Within ωB97X-D3(BJ), gaseous S(NEt2)2⁻ (doublet, in loosely held pieces, anion of: bis(diethylamido)sulfur) (remark: the ion is at best metastable) is found to have a shortest S–N distance of 1.767 Å.